Computed values

diamond cubic silicon, O_i–V_Si, charge -1, spin 1/2, about C2v symmetry, nucleus: Si with 4 Si at 2.36 to 2.37 Å, 3.97 Å from the atom with the most spin, mean of 2 alike by PBEsol on HSE06 geometries (remark: rough, as it's sensitive to the k-mesh; the isotropic part lacks core polarization) -> isotropic ²⁹Si hyperfine coupling a -8.06 MHz, axial ²⁹Si hyperfine coupling b (A∥ = a + 2b) -2.39 MHz